DFT results

Crystal; Space group; Method; Result
TlPbMn2SeBr5; P21/m, no. 11; r2SCAN+U+rVV10; calculated smallest direct gap 2.66 eV
Cs2CuNbTe4; C2, no. 5; HSE06; "calculated smallest direct gap 1.89 eV; calculated SOC-corrected band gap 1.54 eV"
K2MgSiO4; Pca21, no. 29; HSE06; calculated smallest direct gap 5.99 eV
Ag3PSe4; Pmn21, no. 31; HSE06; "calculated smallest direct gap 1.31 eV; mass density 5.50 g/cm^3; energy relative to competing phases -21 meV/atom"